DFT results

cubic manganese in Fm-3m was studied in DFT (PBEsol), where its D(E) averaged from about 0.2 eV below to about 0.2 eV above E<sub>F</sub> equals 1.433 states/eV per atom and its mean Fermi speed equals 4.138 10⁵ m/s.

Within DFT (PBE), trigonal Al<sub>2</sub>LaGe<sub>2</sub> in P-3m1 is found to have a D(E) averaged from about 0.2 eV below to about 0.2 eV above E<sub>F</sub> of 0.370 states/eV per atom.

Within DFT (PBEsol), a (010)-oriented surface of orthorhombic NiPtV in Imm2 (7.3 Å thick layer) is found to have a D(E) averaged from about 0.2 eV below to about 0.2 eV above E<sub>F</sub> of 1.315 states/eV per atom.

Within DFT-LDA, monoclinic Au<sub>5</sub>Mn<sub>2</sub> in C2/m is found to have a D(E) averaged from about 0.2 eV below to about 0.2 eV above E<sub>F</sub> of 0.361 states/eV per atom, an electron spin polarization in an energy window around E<sub>F</sub> of -18.66 % and a largest local spin magnetic moment μ<sub>spin</sub> of 3.882 Bohr magnetons.

A (111)-oriented surface of cubic palladium in Fm-3m (13.4 Å thick layer) was studied in DFT (PBEsol), where its D(E) averaged from about 0.2 eV below to about 0.2 eV above E<sub>F</sub> equals 2.237 states/eV per atom.

A (10-10)-oriented surface of rhombohedral InTl in R-3m (5.0 Å thick layer) was studied in DFT (PBE) (remark: doubtful), where its D(E) averaged from about 0.2 eV below to about 0.2 eV above E<sub>F</sub> equals 0.620 states/eV per atom.

A (11-20)-oriented surface of rhombohedral MgGePAs in R3m (6.0 Å thick layer) was studied in DFT (PBEsol), where its D(E) averaged from about 0.2 eV below to about 0.2 eV above E<sub>F</sub> equals 0.538 states/eV per atom.

Within DFT (PBEsol), a (001)-oriented surface of cubic GaMo<sub>4</sub>S<sub>8</sub> (9.7 Å thick layer) is found to have a D(E) averaged from about 0.2 eV below to about 0.2 eV above E<sub>F</sub> of 0.411 states/eV per atom, an electron spin polarization in an energy window around E<sub>F</sub> of -3.97 % and a largest local spin magnetic moment μ<sub>spin</sub> of 0.086 Bohr magnetons.